First-principles data

Within r2SCAN+rVV10, Sr-doped monoclinic ZrO₂ (P21/c) with Sr on 6.25% of cation sites and charge-compensating vacancies on 3.12% of O sites (no applied stress, one SQS realization with cell contents Zr₃₀Sr₂O₆₂) is found to have a mean Born charge of strontium of 2.66 e, a mean Born charge of zirconium of 5.24 e and a mean Born charge of oxygen of -2.62 e.